Computed values

We ran r2SCAN on Ho5Co2Bi (I4/mcm) and found that its volume per atom is 24.3 Å³/atom.
We ran r2SCAN on V4Co5 (I4/mmm, tetragonal) and found that its number of 3d electrons per vanadium atom in filled states is 4.0, its band center ε_3d − EF of occupied V states is -2.23 eV, its number of 3d electrons per cobalt atom in filled states is 7.8 and its band center ε_3d − EF of occupied Co states is -2.57 eV.